Calculated properties

r²SCAN-D4//ωB97X-D3(BJ) gives the product complex of the gas-phase reaction SiCl3(CH2CH2CH3) + Si(O)(OSiH3)3 → SiCl3(CHCH2CH3) + Si(OH)(OSiH3)3 (doublet; second reactant: a molecular model of a non-bridging oxygen, which is an Si-O radical; surface modeled: silica) (remark: not checked against measurements) a relative enthalpy at 298 K (vs. separated reactants) of -128.9 kJ mol⁻¹.

LAK on r²SCAN geometries gives an O atom (bonded to 3 Ga at 1.84 to 2.00 Å) in amorphous oxide of In and Ga in the atomic ratio 1:1 (defect-free, quenched sample 4) (remark: such values missed their lab check; a learned potential made the glass) a C_Q(¹⁷O) of 3.75 MHz.

LC-ωPBE-D3(BJ)/SMD//B3LYP-D4 with no outer waters predicts that the aqueous conversion of [Ru(P2O7)(H2O)4]⁻ (octahedral, doublet, ligand bound by 2 phosphoryl O) to [Ru(HP2O7)(OH)(H2O)3]⁻ (octahedral, doublet, ligand bound by 2 phosphoryl O, protonated at phosphoryl O) (balanced by liquid water; ligand, in any protonation state: pyrophosphate) (remark: not checked against measurements) has a change in standard Gibbs free energy at 25 °C of -3.5 kJ mol⁻¹.

transition-state theory with Eckart tunneling on ωB97M-V//ωB97X-D3(BJ) predicts that the gas-phase reaction MoCp2 + SiH3OH → MoH(OSiH3)Cp2 (second reactant: a molecular model of a lone silanol, in its smallest model; surface modeled: silica) (remark: not checked against measurements; needs a change of spin, so may be far slower) has a log10 of the singlet-channel reaction efficiency k/k_coll at 100 °C in the high-pressure limit of -11.9, a log10 of the singlet-channel reaction efficiency k/k_coll at 200 °C in the high-pressure limit of -10.8, a log10 of the singlet-channel reaction efficiency k/k_coll at 300 °C in the high-pressure limit of -10.0 and a log10 of the singlet-channel reaction efficiency k/k_coll at 400 °C in the high-pressure limit of -9.4.

transition-state theory on rev-vdW-DF2//r²SCAN+rVV10 predicts that the reaction C2H4(g) → C2H4* (addition to dangling bonds; one C atom bonds to each site) at neighbouring atoms of two dimers in one row (bare Ge and bare Ge) on unpassivated, adsorbate-free Ge(001) surface, 2×1 (2.56 nm² cell) (remark: r2SCAN+rVV10 missed its lab check on barriers) has a log10 r (r in s⁻¹ per free site), from the gas phase at 1 Torr and 300 °C of 3.3, a log10 r (r in s⁻¹ per free site), from the gas phase at 1 Torr and 400 °C of 3.1, a log10 r (r in s⁻¹ per free site), from the gas phase at 1 Torr and 500 °C of 3.0, a log k (base 10, s⁻¹) referenced to the adsorbed state, T = 300 °C of 9.5, a log k (base 10, s⁻¹) referenced to the adsorbed state, T = 400 °C of 9.9 and a log k (base 10, s⁻¹) referenced to the adsorbed state, T = 500 °C of 10.2.

transition-state theory on ωB97M-V//r²SCAN+rVV10 gives the reaction [CH3O3S]* + MoO2Cl2 → Cl* + [CH3O3S]MoO2Cl at a full inhibitor layer of methanesulfonic acid (bound by MeSO3H + OH* → CH3SO3* + H2O; 3.6 per nm²) on amorphous Al2O3 with 7.2 OH/nm² (1.11 nm² cell, gas at 10 Pa) (remark: not checked against measurements; from a constrained structure, not a true saddle; one patch of a glass that a learned potential made; the slab has a lower form; the true top may be higher; with estimated vibrations) an Arrhenius activation energy referenced to the adsorbed state at 400 °C of 1.07 eV, a log10 k_fwd (k_fwd in s⁻¹, adsorbed reactant) at 400 °C of 5.2 and a log10 of the reaction probability at 400 °C of -6.2.

r²SCAN ΔSCF on r²SCAN+rVV10 geometries predicts that an N atom (in C7H12HfNO; bonded to 2 C and Hf) of the adsorbed product of the step O-Hf(C5H5)(NMe2)2* + H2O → O-Hf(C5H5)(NMe2)(OH)* + HNMe2 (earlier: HfCp(NMe2)3 binds at O-H and loses NMe2 as HNMe2) on hydroxylated α-cristobalite SiO2(101) (single silanols, 4.9 OH/nm²) (coverage 0.61 per nm²) (remark: not checked against measurements; the product may have lower forms) has a N 1s BE shift with respect to N attached to 2 C and one Hf in the free CpHf(NMe2)3 molecule of 0.50 eV, a N 1s core-electron binding-energy shift excluding final-state screening, relative to N coordinated by 2 C and Hf in gas-phase HfCp(NMe₂)₃ of 0.98 eV and an electronic relaxation component of the N 1s core-electron binding energy (CEBE) shift from N coordinated by 2 C and one Hf in gas-phase (C5H5)Hf[N(CH3)2]3 of -0.48 eV.

PBEsol on r²SCAN geometries gives the (111) coherent twin boundary in zinc telluride in F-43m (a rotation twin) (remark: not checked against measurements) a fault energy per unit area of 10.4 mJ/m².